Simulation summary

Crystal, System, Functional, Remark, "ΔE_ads, reactive, from the gas phase (exothermic < 0) [eV]"
H₂O₂/NiAl(110) adsorption system with a bare substrate, "coverage 1.08 per nm², reacted: split into 2 × OH (on Al and Ni), 1 O-O bond opened", vdW-DF2, the same calculation in r2SCAN+rVV10 missed its lab check; other products may be lower, -5.06
"hexafluorobutadiene adsorbed on dried amorphous SiO2, with strained, exposed Si and 1.4 free OH per nm²", "coverage 0.69 per nm², reacted: 1 of its C on 1 O, 1 of its C on 1 Si, inserted into a surface bond, and in the surface 1 Si-O bond opened", ωB97M-V//r2SCAN+rVV10, "the same calculation in r2SCAN+rVV10 missed its lab check; one small patch, and a learned potential made the glass; the surface is metastable, as it has a lower form; other products may be lower", -2.10
"InMe3 adsorbed on Mo(110), with half a layer of O in threefold hollows (2×1)", "coverage 0.89 per nm², reacted: split into InCH3 (on Mo) and 2 × CH3 (on Mo), 2 In-C bonds opened", r2SCAN+rVV10, not checked against measurements; other products may be lower, -2.27
MeCHO adsorbed on amorphous Si3N4 with 4.3 NH2 and 4.3 NH per nm², "coverage 0.86 per nm², reacted: its O on 1 Si, 1 of its C on 1 N, inserted into a surface bond, and in the surface 1 Si-N bond opened", HSE06-D3//r2SCAN+rVV10, "not checked against measurements; one small patch, and a learned potential made the glass; the surface is metastable, as it has a lower form; other products may be lower", -1.63
CoCp2 adsorbed on bare AlN(10-10), "coverage 1.08 per nm², reacted: split into CoC10H8 (on Al and N) and 2 × H (on N), 3 Co-C and 2 C-H bonds opened", HSE06-D3//r2SCAN+rVV10, not checked against measurements; other products may be lower, -3.90
"SiCl₄ on an initially clean TiO₂(001) surface, anatase polymorph", "coverage 0.78 per nm², reacted: split into SiCl3 (on O and Ti) and Cl (on Ti), 1 Si-Cl bond opened", ωB97M-V//r2SCAN+rVV10, not checked against measurements; the real surface's reconstruction is left out; other products may be lower, -2.78
"NF₃(ads) on Si₀.₅Ge₀.₅(100)-(2×1)-Cl, with two Cl per dimer, one on each atom", "coverage 0.82 per nm², reacted: split into NF (on Ge and Si), F (on Si) and F (on Ge), 2 F-N bonds opened", ωB97M-V//r2SCAN+rVV10, not checked against measurements; one random arrangement of the alloy; other products may be lower, -5.54
"GaMe3 adsorbed on fluorinated bixbyite In2O3(111), with 10.1 F per nm²", "coverage 0.56 per nm², reacted: split into GaC2H6 (on F) and CH3 (on In), 1 Ga-C bond opened", r2SCAN+rVV10, not checked against measurements; one of several forms of this termination; other products may be lower, -2.47
"hexafluoroacetylacetone (enol) adsorbed on fluorinated wurtzite ZnO(10-10), with 11.9 F per nm²", "coverage 0.75 per nm², reacted: split into C5HO2F6 (on Zn) and H (on O), 1 O-H bond opened", ωB97M-V//r2SCAN+rVV10, "not checked against measurements; the surface is metastable, as it has a lower form; other products may be lower", -1.35
F₂ on TiN(111) with surface NH groups at full coverage in the next nitrogen lattice positions, "coverage 1.08 per nm², reacted: split into 2 × F (on Ti), 1 F-F bond opened", RPBE, not checked against measurements; an idealized termination, -6.53
"SiCl₄ on m-HfO₂(1̄11) bearing 2.3 singly coordinated OH, 2.3 bridging OH and 2.3 molecular H₂O per nm²", "coverage 0.76 per nm², reacted: split into SiCl3 (on Hf and O) and Cl (unbound), 1 Si-Cl bond opened", ωB97M-V//r2SCAN+rVV10, not checked against measurements; other products may be lower, -2.46
"GeCl4 adsorbed on Si(100)-(2×1), with one H on each dimer atom", "coverage 0.85 per nm², reacted: split into GeCl3 (on Si) and Cl (on Si), 1 Ge-Cl bond opened", rev-vdW-DF2//r2SCAN+rVV10, not checked against measurements; other products may be lower, -0.84
O₂ adsorbate on a bare β-Mo₂N(001) slab, "coverage 0.69 per nm², reacted: split into 2 × O (on Mo), 1 O-O bond opened", rev-vdW-DF2, "the same calculation in r2SCAN+rVV10 missed its lab check; the surface is metastable, as it has a lower form; other products may be lower", -6.53
"SiMe3(OMe) adsorbed on bare θ-TaN(0001), ending in Ta", "coverage 1.12 per nm², reacted: split into SiC3H9O (on Ta), CH2 (on Ta) and H (on Ta), 1 Si-C and 1 C-H bonds opened", r2SCAN+rVV10, "this method missed its lab check; the surface is metastable, as it has a lower form; other products may be lower", -4.95
"Cl₂ adsorbed on hydroxylated m-ZrO₂(1̄11), 4.5 bridging OH nm⁻²", "coverage 0.75 per nm², reacted: split into Cl (on Zr) and OHCl (with OH from the surface, on Zr), 1 Cl-Cl bond opened", ωB97M-V//r2SCAN+rVV10, not checked against measurements; other products may be lower, -0.87
XeF₂ adsorbate on the clean (110) face of rutile-structured SnO₂, "coverage 0.78 per nm², reacted: split into XeF (on O) and F (on Sn), 1 Xe-F bond opened", HSE06-D3//r2SCAN+rVV10, not checked against measurements; depends on the slab's thickness; other products may be lower, -2.22
F₂ adsorbate on a bare β-Ga₂O₃(010) slab, "coverage 0.73 per nm², reacted: split into 2 × F (on Ga), 1 F-F bond opened", rev-vdW-DF2//r2SCAN+rVV10, "not checked against measurements; its spin isn't that in which it was relaxed; the program warned about an electronic state; the gap nearly closes, so it's sensitive to the cell and method; the surface is metastable, as it has a lower form", -5.67
Co(CO)3(NO) adsorbed on bare Rh(111), "coverage 1.01 per nm², reacted: split into CoC2NO3 (on Rh) and CO (on Rh), 1 Co-C bond opened", vdW-DF2, the same calculation in r2SCAN+rVV10 missed its lab check; other products may be lower, -2.29
Ge(100)-(2×1) with one Cl on each dimer atom and adsorbed O₃, "coverage 0.78 per nm², reacted: split into 3 × O (on Ge), 2 O-O bonds opened", HSE06-D3//r2SCAN+rVV10, not checked against measurements; other products may be lower, -8.30
"HBr adsorbed on bare NiSi(010), in the setting Pnma, whose b is the shortest axis", "coverage 0.89 per nm², reacted: split into Br (on Si) and H (on Si), 1 Br-H bond opened", vdW-DF2, "not checked against measurements; the thin slab distorts; the surface is metastable, as it has a lower form; other products may be lower", -1.81
"HCOOH/CoSi₂(111) adsorption system, bare substrate with Si-Co-Si trilayer termination", "coverage 0.91 per nm², reacted: split into OH (on Si) and CHO (on Co and Si), 1 C-O bond opened", vdW-DF2, not checked against measurements; other products may be lower, -0.94
SiMe3(NHSiMe3) adsorbed on bare Co(0001), "coverage 0.68 per nm², reacted: split into Si2C5H16N (on Co) and CH3 (on Co), 1 Si-C bond opened", rev-vdW-DF2, the same calculation in r2SCAN+rVV10 missed its lab check; other products may be lower, -1.50
H2O2 adsorbed on bare amorphous InGaZnO4, "coverage 0.86 per nm², reacted: split into O2H (on Zn) and H (on O), 1 O-H bond opened", RPBE-D3//r2SCAN+rVV10, "not checked against measurements; one small patch, and a learned potential made the glass; other products may be lower", -1.28
SiMe2(NMe2)2 adsorbed on bare W(110), "coverage 0.88 per nm², reacted: split into SiC5H15N2 (on W) and CH3 (on W), 1 Si-C bond opened", r2SCAN+rVV10, this method missed its lab check; other products may be lower, -3.03